First-principles data

tungsten silicide (WSi2) in I4/mmm, tetragonal, C11b structure, [001] tension at a constant hydrostatic pressure of 8 GPa, other stress components relaxed, stress and strain relative to the hydrostatic state; RPBE (remark: not checked against measurements; in r2SCAN an instability sets in before the peak); theoretical tensile strength, taken at the first true-stress peak 40.2 GPa; engineering tensile strain at peak stress 20 %
ruthenium monoaluminide (RuAl) in Pm-3m, cubic, stretched along [100] with all other stress components relaxed to a constant 2 GPa hydrostatic tension, stress and strain in excess of their hydrostatic values; r2SCAN meta-GGA (remark: not checked against measurements); theoretical tensile strength, taken at the first true-stress peak 25.7 GPa; engineering tensile strain at peak stress 16.4 %
gallium monoarsenide (GaAs) in F-43m, cubic, ordered alloy formed by replacing 1 out of every 4 Ga atoms with Al, neutral Ga3AlAs4 supercell, space group P-43m, uniaxial tension along [111], all other stress components relaxed; DFT (PBEsol) (remark: not checked against measurements; earlier instabilities weren't tested); theoretical tensile strength, taken at the first true-stress peak 13.0 GPa; engineering tensile strain at peak stress 16 %; solute-induced relative change in the host's ideal strength in tension 1.4 %
trisilicon tetranitride (Si3N4) in P63/m, hexagonal, β-Si3N4-type phase, tensile loading in the [2-1-13] direction, all other stresses zero; r2SCAN meta-GGA (remark: this method missed its lab check); theoretical tensile strength, taken at the first true-stress peak 49.0 GPa; theoretical strength as a fraction of the modulus of elasticity E 0.156
CoSi2 in Fm-3m, fluorite-type structure, in tension along [100], other stresses relaxed; DFT (PBEsol) (remark: the same calculation in r2SCAN missed its lab check; in r2SCAN an instability sets in before the peak); theoretical tensile strength, taken at the first true-stress peak 41.2 GPa
interstitial C at the Σ9 (114)[1-10] symmetric tilt grain boundary in bcc Mo, one C atom per 0.21 nm² of boundary, pulled along its normal at 0 K with the lateral lattice held, 36-site bicrystal 4.5 Å across at its narrowest with boundaries 14 Å apart; r2SCAN meta-GGA (remark: not checked against measurements; usually a few % past an instability); ideal strength in tension, taken as the highest normal stress 38.3 GPa
perfect crystal of fcc Ir, pulled normal to (111) at 0 K with the lateral lattice held and no shear, in its smallest cell, which allows no slip; RPBE (remark: not checked against measurements); ideal strength in tension, taken as the highest normal stress 47.1 GPa
aluminium nitride (AlN) in P63mc, hexagonal, ordered alloy formed by replacing 1 out of every 8 Al atoms with B, wurtzite phase, neutral Al7BN8 cell with P3m1 symmetry, under uniaxial tensile stress in the [0001] direction; HSE06 on r2SCAN geometries (remark: not checked against measurements; earlier instabilities weren't tested); ideal strength in tension, estimated at the strain where the r2SCAN stress peaks 30.0 GPa
elemental rhodium (Rh) in Fm-3m, cubic, stretched along [111] with all other stress components relaxed to a constant 2 GPa hydrostatic tension, stress and strain in excess of their hydrostatic values; r2SCAN meta-GGA (remark: not checked against measurements; run without spin, though a magnetic state lies lower at the highest stress; in r2SCAN an instability sets in before the peak); theoretical tensile strength, taken at the first true-stress peak 38.0 GPa; engineering tensile strain at peak stress 20 %
indium monophosphide (InP) in F-43m, cubic, uniaxial tension along [111] superimposed on a constant hydrostatic pressure of 8 GPa, other stress components relaxed, stress and strain relative to the hydrostatic state; HSE06 on r2SCAN geometries (remark: not checked against measurements); ideal strength in tension, estimated at the strain where the r2SCAN stress peaks 22.9 GPa
HfO2 in P21/c, baddeleyite structure, axes a < b < c, β = 100°, in tension along [100], other stresses relaxed; r2SCAN meta-GGA (remark: this method missed its lab check); theoretical tensile strength, taken at the first true-stress peak 27.7 GPa; theoretical strength as a fraction of the modulus of elasticity E 0.114
interstitial B at the Σ9 (114)[1-10] symmetric tilt grain boundary in bcc W, one B atom per 0.21 nm² of boundary, pulled along its normal at 0 K with the lateral lattice held, 34-site bicrystal 4.5 Å across at its narrowest with boundaries 13 Å apart; DFT (PBEsol) (remark: not checked against measurements; usually a few % past an instability); ideal strength in tension, taken as the highest normal stress 47.3 GPa